Calculated properties

bare wurtzite ZnO(10-10), ligand transfer O* + Hacnac → O-H* + acnac* (acnac = 4-iminopent-2-en-2-olate), which hands acnac to a top Zn atom (originally bonded to 3 O), 1.34 nm² cell by r²SCAN+rVV10 -> interatomic O-Zn distance in the activated complex (bond made by the reaction) 1.97 Å, interatomic H-O distance in the activated complex (bond made by the reaction) 1.19 Å, interatomic H-N distance in the activated complex (bond cleaved by the reaction) 1.30 Å, lower bound on ν‡, the imaginary frequency at the saddle point 645 1/cm